Simulation summary

Within DFT-PBEsol, alpha-Sr2VO4 (I4/mmm) is found to have an electronic DOS in a window of about ±0.2 eV centered on the Fermi energy of 0.334 states/eV per atom, a spin polarisation in the vicinity of the Fermi level of 83.35 % and a maximum local spin moment of 0.708 Bohr magnetons.
AlAgSTe (Pmm2) was studied in DFT-r2SCAN, where its calculated direct gap E$_{g}$,dir equals 0.353 eV.
In$_{2}$GaAl$_{3}$N$_{6}$ (Cm) (-1.2% biaxial strain in the (001) plane) was studied in MACE-MPA-0 (machine-learned potential), where its cell volume per atom equals 12.2 Å³/atom.
double perovskite Ca$_{2}$TiSiO$_{6}$ (+4.5% biaxial strain in the (001) plane) was studied in r2SCAN+D3(BJ), where its calculated direct gap E$_{g}$,dir equals 2.580 eV.